Computed values

At the r2SCAN with spin–orbit coupling level, K2SrHfH8 [I-4] shows a valence-band spin splitting Δv of 9 meV, a VB spin-splitting coefficient α of 0.08 eV Å and a conduction-electron spin splitting of 0.00 meV.
According to r2SCAN+rVV10, monoclinic AgPSe3 [C2/m] (remark: elastically unstable) has a 11 component of the elastic stiffness tensor in Voigt notation of 61.6 GPa, a 12 component of the elastic stiffness tensor in Voigt notation of 25.0 GPa, a 13 component of the elastic stiffness tensor in Voigt notation of 30.8 GPa, a 22 component of the elastic stiffness tensor in Voigt notation of 44.5 GPa, a 23 component of the elastic stiffness tensor in Voigt notation of 20.1 GPa and a 33 component of the elastic stiffness tensor in Voigt notation of 45.8 GPa.
At the r2SCAN+rVV10 level, triclinic C20H14Br4N6O6 [P-1] shows a ΔE_hull of 332 meV per atom, a cohesion energy of 4.95 eV/atom and a density ρ of 2.22 g/cm^3.
According to DFT-r2SCAN, CuAg6Au5 [Immm] has an interband contribution to ε2 at 0.5 eV of 33, an interband contribution to ε2 at 0.75 eV of 13, an interband contribution to ε2 at 1 eV of 11, an interband contribution to ε2 at 1.25 eV of 6.2, an interband contribution to ε2 at 1.5 eV of 3.0 and an interband contribution to ε2 at 2 eV of 1.5.
At the r2SCAN+rVV10 level, As2O3 [P21] shows a calculated smallest direct band-gap energy Eg,dir of 3.91 eV. In the lab, As2O3 (monoclinic, P21/c) shows a band gap of 4.0 eV.
According to DFT-r2SCAN, CuPdAsS2 [Cmc21] (remark: metallic, and in good metals electrons carry most of the heat) has a B/G ratio of 2.60, a longitudinal speed of sound of 5.18 km s⁻¹, a S-wave velocity VS of 2.61 km s⁻¹, an average speed of sound of 2.93 km s⁻¹, a Debye temperature (ΘD) of 335 K and a lower limit of lattice thermal conductivity of 0.86 W/m·K.
At the DFT-r2SCAN level, Cs(H2SeO3)(HSeO3) [P1] shows an electron effective mass at 16° from [1−10] of 2.2 m0, an electron effective mass at 13° from [110] of 2.9 m0 and an electron m* at 5° relative to the c axis of 4.8 m0.
At the r2SCAN+rVV10 level, RhGeTe4 [C2/m] shows a 11 component of the elastic stiffness tensor in Voigt notation of 63.0 GPa, a 12 component of the elastic stiffness tensor in Voigt notation of 46.5 GPa, a 13 component of the elastic stiffness tensor in Voigt notation of 42.3 GPa, a 22 component of the elastic stiffness tensor in Voigt notation of 113 GPa, a 23 component of the elastic stiffness tensor in Voigt notation of 33.4 GPa and a 33 component of the elastic stiffness tensor in Voigt notation of 118 GPa.
At the r2SCAN+rVV10 level, triclinic IrTe2 [P-1] shows an electron occupation of the 5d subshell per iridium atom of 8.1, a barycentre of the filled part of the Ir 5d band referenced to the Fermi energy of -2.88 eV, an electron occupation of the 5s subshell per tellurium atom of 1.9, a barycentre of the filled part of the Te 5s band referenced to the Fermi energy of -11.67 eV, an electron occupation of the 5p subshell per tellurium atom of 4.0 and a barycentre of the filled part of the Te 5p band referenced to the Fermi energy of -3.56 eV.
At the r2SCAN+rVV10 level, monoclinic C11H11NO4 [P2_1] shows an atomic volume of 9.1 A^3/atom.
According to r2SCAN+rVV10, the 121Sb nuclear gamma resonance (NGR) spectrum of tetragonal Ca7Sb3N2 [I4/mmm] has a mean isomer shift δ with respect to InSb of 1.45 mm/s.
At the DFT-r2SCAN level, tetragonal Ni2Co [I4_1/amd] shows an interband contribution to ε2 at 3 eV of 13 and an interband contribution to ε2 at 5 eV of 3.8.
According to DFT-r2SCAN, orthorhombic AlBaNaF6 [Pna2_1] has a ΔE_hull of 2 meV per atom, a cohesion energy of 5.18 eV/atom and a density ρ of 4.02 g/cm^3.
According to DFT-r2SCAN, monoclinic RuW3V6 [P2_1/m] has a DOS at EF with SOC of 0.60 per eV per atom and a cohesive energy including spin-orbit coupling of 5.84 eV/atom.
According to DFT-r2SCAN, tetragonal Al4IrSrSi2 [P4/mmm] has a bulk elastic modulus of 99 GPa.
At the r2SCAN+rVV10 level, triclinic Cu2PS5 [P1] shows a 11 component of the elastic stiffness tensor in Voigt notation of 53.4 GPa, a 12 component of the elastic stiffness tensor in Voigt notation of 20.6 GPa, a 13 component of the elastic stiffness tensor in Voigt notation of 24.0 GPa, a 22 component of the elastic stiffness tensor in Voigt notation of 64.8 GPa, a 23 component of the elastic stiffness tensor in Voigt notation of 15.1 GPa and a 33 component of the elastic stiffness tensor in Voigt notation of 77.2 GPa.